First-principles data

diamond cubic elemental silicon in Fd-3m, No. 227, (Ge_{Si}–Cu_{i}) defect complex, charge 0, spin 1/2, about C2v symmetry, nucleus: Si with 4 Si at 2.36 Å, 4.71 Å from the atom with the most spin, mean of 2 alike | DFT-HSE06 (remark: probably depends on the cell's size; the isotropic part lacks core polarization) | A_iso(²⁹Si) -26.7 MHz | b(²⁹Si) (A∥ = a + 2b) -0.35 MHz
orthorhombic rhodium monosilicide in Pnma, No. 62, Ga_{Si} | DFT-r2SCAN | net Bader charge of gallium 0.57 e | local magnetic moment on Ga 0 μ_B | V_rel 2.2 Å3 | shortest gallium-rhodium distance 2.46 Å | shortest gallium-silicon distance 2.67 Å
2H-WS2 (P63/mmc) with Te on 1% of the S sites (3.7×10²⁰ cm⁻³), bulk layered crystal, periodic array of neutral dopants, at the undoped r2SCAN+rVV10 lattice, no spin-orbit coupling | LAK on r2SCAN+rVV10 geometries (remark: not checked against measurements) | CB velocity ratio (doped/undoped, corrected for zone folding, at the EF expected for 1 e⁻ per dopant) 1.01 | unfolded conduction-band spectral weight at the Fermi level expected for one electron per dopant 99 % | Te character of the conduction band at the Fermi level corresponding to one electron per dopant 0.8 % | host CB weight on the substitution site before doping (at EF for one electron per dopant) 0.3 %
H2O2-mediated cleavage of the Ge–N bond in aqueous solution (O–O bond preserved, oxidised germanium nitride surface modelled as a GeF3-NHGe(OH)3 cluster), plus 3 explicit H2O, etchant conc. 1 M, proceeding associatively | ωB97M-V/C-PCM//B3LYP-D4 (remark: this method missed its lab check; in ωB97M-V/SMD it lies below a neighboring minimum, so is no barrier from that side) | ΔG‡(TS2, H transfer) measured from the separated reactants at 25 °C 9.7 kJ/mol | ΔG‡ of TS5 measured from the separated reactants (H-transfer step, 25 °C) -46.1 kJ/mol
indium gallium oxide (amorphous, 1 In per 5 Ga), Ga atom (with a share of the trapped electrons; neighbours O at 1.87, 1.91 and 1.94 Å; nearest metal Ga at 2.47 Å; 1.45 Å from the defect) at an O vacancy (charge 0; the missing O was bonded to 3 Ga; nearest metals Ga at 1.4 Å, Ga at 1.7 Å, Ga at 2.1 Å, Ga at 3.1 Å and Ga at 3.6 Å) | r2SCAN ΔSCF (remark: not checked against measurements; a learned potential made the glass) | Ga 2p core-level binding energy shift relative to the Ga average in the defect-free film -0.05 eV
gas-phase dissociative ionization e⁻ + Ti(NCO)(NMe2)3 → Ti(NMe2)3⁺ + NCO + 2 e⁻ | B2GP-PLYP-D3(BJ)//ωB97X-D3(BJ) (remark: not checked against measurements) | thermochemical threshold at 0 K 10.63 eV
cubic cadmium(II) selenide in F-43m, No. 216, cleavage along the (111) plane, stepped cleavage, 8.67 × 8.67 Å surface cell, γ = 60° | r2SCAN+rVV10 on r2SCAN geometries (remark: not checked against measurements; may depend on the slab's thickness) | relaxed W_sep (two-surface total, lowest-energy r2SCAN geometry found) 1.148 J/m²
AlH(N(CH3)2)2(ads) on RuAl(110) with Al/Ru surface termination | detailed balance with unit sticking on optB88-vdW//rev-vdW-DF2 (remark: the same calculation in rev-vdW-DF2 missed its lab check on binding energies) | log10 of the desorption rate constant in s⁻¹ at 200 °C -16.7 | log10 of the desorption rate constant in s⁻¹ at 300 °C -10.4 | log10 of the desorption rate constant in s⁻¹ at 400 °C -6.0
Si3N4/GaN (polar faces), N atom (bonded to 4 Si at 1.77 to 1.96 Å; 3.4 Å from the defect's centre; 3.6 Å into the amorphous Si3N4 from the interface at the Ga face (0001) of GaN) at an N vacancy (charge +3; 5.3 Å into the amorphous Si3N4 from the interface at the N face (000-1) of GaN) in a stack | HSE06 ΔSCF (remark: atoms' shifts narrowly missed their lab check; one small model of the interface; includes a wider rearrangement of the stack; includes this model's interface dipole) | N 1s BE shift (reference: mean line position inside defect-free GaN) 2.32 eV
non-crystalline In–Ga–Zn oxide with [In]:[Ga]:[Zn] = 3:2:1, Ga atom (bonded to 5 O; 3.53 Å from the defect) at an O vacancy with one H 3.5 Å away (charge -1; as H on metal; the missing O was bonded to 1 Ga and 3 Zn; the metals nearest to the vacant site are Zn at 1.5 Å, Ga at 1.7 Å, Zn at 2.0 Å, In at 3.3 Å and Ga at 3.5 Å) | DFT-r2SCAN (remark: such values missed their lab check; a learned potential made the glass; metals trap two of the electrons, and in HSE06 such forms are almost never as stable as charge +1) | ⁷¹Ga NMR quadrupolar coupling parameter C_Q -6.4 MHz | ηQ 0.27
GaAs (F-43m) at a substitutional Tl doping level of 6.9×10²⁰ cm⁻³ (Ga-site dopant fraction x = 3.12%), periodic dopants in charge state q = 0, undoped lattice parameters from r2SCAN, w/o SOC | HSE06 on r2SCAN geometries (remark: not checked against measurements) | EV(doped) − EV(undoped) with the host cores aligned 0.033 eV | VBM spectral weight 98 % | atom-projected weight of Tl at the valence band edge EV 1.6 % | host-core-aligned shift of the conduction band minimum (CBM) with doping -0.009 eV | fraction of spectral weight preserved at the conduction band edge 100 % | Tl share of the CB edge 1.9 %
Si_C near the interface of SiO2 on polar 4H-SiC faces, structure model 3, C-terminated (000-1) 4H-SiC/SiO2 interface 2, site 5.8 Å from it on the 4H-SiC side, bonded to 4 Si | DFT-HSE06 (remark: one site in one model) | total spin magnetic moment (q = 0) 0.00 μ_B | shortest bond length of the Si atom, to Si, charge state 0 2.139 Å | IAO charge on the silicon atom (q = 0) -0.25 e
amorphous Ga-Zn oxide (Ga:Zn = 5:1), Ga atom (bonded to 4 O; 3.02 Å from the defect) at interstitial H (charge -1; as a hydroxyl; nearest metals Ga at 2.4 Å, Ga at 2.5 Å, Zn at 2.8 Å, Ga at 2.9 Å and Ga at 3.0 Å) | DFT-r2SCAN (remark: not checked against measurements; a learned potential made the glass; metals trap two of the electrons; includes a lasting rearrangement of the glass; without the cell's charged background, about 0.2 eV higher per unit of positive charge; with the core hole its sign may differ) | initial-state chemical shift of the Ga 1s binding energy from its mean in the defect-free film -0.07 eV | defect-induced initial-state shift in the Ga 1s binding energy of the same atom 0.06 eV
hydroxylated bixbyite In2O3(111), with 3.4 bridging OH per nm², C atom (in C2H6InO3; bonded to 3 H and In) of the adsorbed product of the step O-InMe2* + O3 → O-InMe(CH2-OOOH)* (earlier: InMe3 binds at O-H and loses Me as CH4), coverage 0.56 per nm² | r2SCAN ΔSCF on r2SCAN+rVV10 geometries (remark: its lab check passed, but had no case like this; the product may have lower forms) | EB(C 1s) (adsorbate-free surface E_vac = 0, calibrated to one experimental line) 288.82 eV
alpha-quartz germanium(IV) oxide, Ag_{Ge} | DFT-r2SCAN | d_min(Ag–O), q = -1 1.99 Å | off-centre displacement of the Ag atom at charge -1 0.05 Å | d_min(Ag–O), q = -2 2.08 Å | off-centre displacement of the Ag atom at charge -2 0.31 Å | d_min(Ag–O), q = -3 2.31 Å | off-centre displacement of the Ag atom at charge -3 0.32 Å
bare GaN(10-10), S atom (in F3S; bonded to 3 F, and to N of the surface) of reacted SF6 (split into F3S (on N), F (on N) and 2 × F (on Ga)), coverage 1.01 per nm² | r2SCAN ΔSCF on r2SCAN+rVV10 geometries (remark: its lab check passed, but had no case like this; other products may be lower; less sure, as electrons probably drifted into a level that the hole pulls down) | EB(S 2p3/2) (adsorbate-free surface E_vac = 0, calibrated to one experimental line) 173.06 eV
amorphous Al2O3 between TiN(001) electrodes with 5.2 more O per nm², O atom (bonded to 4 Al at 1.84 to 2.18 Å; 2.9 Å from the defect's centre; 5.0 Å into the amorphous Al2O3 from the electrode's outer plane) at an O vacancy (2.1 Å into the amorphous Al2O3 from the electrode's outer plane) in a stack | DFT-r2SCAN (remark: one small model of the interface; the stack has a lower, rebuilt form) | Bader charge on O in the ground state -1.74 e | occupancy gain of the atom carrying the core hole (states within about ±1 eV of EF) 0.01
hydroxylated m-HfO2(001) slab with 7.6 bridge-bonded OH per nm² of surface, surface Hf atom (bonded to 6 O, and to Cl of the adsorbate; 1.1 Å below the adsorbate-free surface's top heavy atom) beside reacted HCl (split into Cl (on Hf) and H (on O)), adsorbed at an areal density of 0.95/nm² | PBEsol ΔSCF on r2SCAN+rVV10 geometries (remark: its lab check passed, but had no case like this; other products may be lower; less sure for a transition metal in a compound) | Hf 4f7/2 binding energy shift relative to the substrate peak 0.41 eV
cleavage of the Si–O bond by H3PO4 in water for the Si(OH)2F-OSi(OH)3 cluster model of SiO2, plus 4 explicit H2O, etchant conc. 1 M, proceeding associatively | LC-ωPBE-D3(BJ)/SMD//B3LYP-D4 (remark: this method missed its lab check) | free energy of activation ΔG_act (25 °C, max. rise from reactants or any prior minimum) 58.9 kJ/mol | log10 of the per-bond transition state theory rate in s⁻¹ at 25 °C in 1 M etchant 2.5
germanium in Fd-3m, No. 227, ordered alloy with zinc at a site fraction x = 1/16 on the germanium sublattice, neutral Ge15Zn supercell, space group F-43m, uniaxial tension along [111], all other stress components relaxed | DFT-r2SCAN | relative change in volume ΔV/V0 under 15% tensile strain 9.9 % | relative change in volume ΔV/V0 under 17.5% tensile strain 11.9 % | relative change in volume ΔV/V0 under 20% tensile strain 13.7 % | relative change in volume ΔV/V0 under 22.5% tensile strain 15.2 %
carbon-doped oxide (SiCOH) with one CH3 for every three Si (amorphous Si30C10O55H30 model), reaction Si-O + CH3OH → Si-OCH3 + H-O of one molecule with one Si-O bond, at a typical Si–O–Si linkage of 147°, breaking bond 1.6 Å, target Si bonded to 4 O, leaving O to 2 Si | rev-vdW-DF2 on r2SCAN+rVV10 geometries (remark: barely checked against measurements; the glass is a bond-switching model; probably about 0.2 eV too low, to judge by coupled cluster on molecules; leaves out any barrier to the bond's final parting) | transition state energy ETS (referenced to the free gas and pristine glass) 1.54 eV | activation energy relative to the molecule's lowest-energy state next to the bond 1.82 eV
Sn-substituted BAs (F-43m, B-site dopant fraction 6.25%, dopant concentration 2.3×10²¹ cm⁻³), periodic dopants in charge state q = 0, undoped lattice parameters from r2SCAN, w/o SOC | DFT-r2SCAN (remark: the same calculation in HSE06 missed its lab check) | computed change in Eg on adding as many electrons to the undoped host in jellium -0.019 eV | electron optical effective mass (undoped host, same electron concentration, jellium background) 0.404 m₀ | unscreened plasma frequency of the undoped host with the same number of electrons in a jellium background 2.79 eV
non-crystalline In–Ga–Zn oxide with [In]:[Ga]:[Zn] = 5:1:3, Zn atom (neighbours O at 1.98, 2.00, 2.06 and 2.35 Å; H at 1.68 Å; nearest metal Zn at 2.65 Å; 1.68 Å from the defect) at interstitial H (charge -1; as H on metal; nearest metals Zn at 1.7 Å, In at 1.9 Å, Zn at 2.6 Å, In at 3.2 Å and In at 3.3 Å) | HSE06 ΔSCF on r2SCAN geometries (remark: not checked against measurements; a learned potential made the glass; usually not the lowest form at this charge; includes a lasting rearrangement of the glass; without the cell's charged background, about 0.2 eV higher per unit of positive charge) | Zn 2p core-level binding energy shift relative to the Zn average in the defect-free film 0.17 eV
amorphous phase of WO3, reaction W-O + H2S → W-SH + H-O of one molecule with one W-O bond, at a typical W–O–W linkage of 170°, breaking bond 2.02 Å, target W bonded to 5 O, leaving O to 2 W | PBE0-D3(BJ) on r2SCAN+rVV10 geometries (remark: the same calculation in r2SCAN+rVV10 missed its lab check on reaction energies; a learned potential made the glass; other bonds change too; its cells are open ones, with large voids; the search is unsure in glasses with a metal; the attacked bond doesn't fully break) | E(product) − E(empty glass) − E(free molecule) -0.33 eV
intermediate 1 in the scission of the Ta-O bond of Ta2O5 (cluster model TaO(OH)2-OTaO(OH)2) by the HF2⁻ anion in an aqueous medium, 3 further explicit waters, etchant at 1 mol/L, a path on which the metal first binds the new group; at this point: with the bond whole and a new group other than water on the metal | ωB97M-V/SMD//B3LYP-D4 | Ta(central)–O(leaving) Wiberg index 0.48
isolated Au atom adsorbed on the basal plane of single-layer 1T-SnS2 | rev-vdW-DF2 (remark: the same calculation in r2SCAN+rVV10 missed its lab check on metal adatoms) | adatom binding energy relative to the free atom (negative = bound) -1.986 eV
H interstitial near the amorphous Y2O3/amorphous SiO2 interface, 5.6 Å from interface 2 on the a-Y2O3 side, q = +1: 1 O + 1 Y neighbours, q = -2: 4 Y neighbours | DFT-r2SCAN (remark: one site in one model; the H stays a proton, with its electrons on the stack's own atoms; its depth differs with its charge; the same calculation in HSE06 missed its lab check) | Hubbard U of the defect level, U_eff, with q = 0 as the middle charge state -2.06 eV | Hubbard U of the defect level, U_eff, with q = -1 as the middle charge state 3.61 eV
gas-phase abstraction from Nb(CH3O)5 by OH to form Nb(CH3O)4(HCHO) and H2O | ωB97X-D3(BJ) | S(TS) − S(separated reactants) at 298 K and 1 bar on the doublet spin surface -159.1 J/(mol K) | ZPE contribution to ΔH‡ relative to the separated reactants on the doublet surface 0.3 kJ/mol
zinc-blende gallium monophosphide, As_{Ga}, minimum-energy configuration at every charge state | DD-r2SCAN (remark: not checked against measurements) | Ω_rel at q = 0 9.1 Å3 | rate of change of formation energy with (001) in-plane biaxial tensile strain at charge 0 -59 meV/% | slope of defect formation energy vs. axial tensile strain, uniaxial stress in the [110] direction, q = 0 -29 meV/%
non-crystalline In–Ga–Zn oxide with [In]:[Ga]:[Zn] = 1:4:1, O atom (neighbours Zn at 1.93 Å (which has 5 O), Zn at 1.95 Å (4 O), Ga at 2.05 Å (5 O), In at 2.47 Å (4 O); 3.47 Å from the defect) at an O vacancy (charge 0; the missing O was bonded to 1 In, 1 Ga and 1 Zn; nearest metals Ga at 1.5 Å, In at 1.8 Å, Zn at 2.5 Å, Ga at 3.3 Å and Ga at 3.5 Å) | HSE06 ΔSCF on r2SCAN geometries (remark: not checked against measurements; a learned potential made the glass) | O 1s core-level binding energy shift relative to the O average in the defect-free film -0.81 eV
single Ge adatom on 1L-MoTe2 | HSE06//r2SCAN+rVV10 (remark: the same calculation in r2SCAN+rVV10 missed its lab check on barriers; functionals disagree on its spin) | adatom migration barrier for hopping in the most favorable direction 0.109 eV
adsorbate-free Rh(111), surface Rh atom (bonded to 9 Rh, and to O of the adsorbate; 0.1 Å above the adsorbate-free surface's top heavy atom; one of 3 alike) beside intact adsorbed Ti(OMe)4, adsorbed at an areal density of 1.01/nm² | r2SCAN on r2SCAN+rVV10 geometries | Bader charge on Rh in the ground state 0.15 e | net Bader charge of the core-ionized rhodium atom, core-hole charge included 0.02 e | highest minus lowest initial-state Rh 3d5/2 core-level shift (CLS) among like atoms 0.06 eV